Calculated properties

Crystal & Symmetry & Method & Remark & Result \\
\hline
Pb₅SSe₂Te₂ & R3̄m & PET-OMat-S (machine-learned potential) & - & shear modulus (Hill average) 20.19 GPa; Young's modulus (Hill average) 52.32 GPa; elastic constant C11 68.69 GPa; elastic constant C12 25.11 GPa; elastic constant C13 34.90 GPa; elastic constant C33 57.17 GPa \\
Bi₂Sb₂S₂TeSe₃ & Cm & SevenNet-0+D3(BJ) (machine-learned potential) & - & formation energy -0.4 eV/atom \\
V₂MnIr₂Ru & I4mm & r2SCAN meta-GGA & doubtful: it relaxed to a cell whose proportions differ from the given one's by over 8% & formation energy -0.4 eV/atom \\
Sr4Zn & I4/mmm & DFT-LDA & doubtful: it includes the strain energy of another functional's geometry & formation energy -0.1 eV/atom \\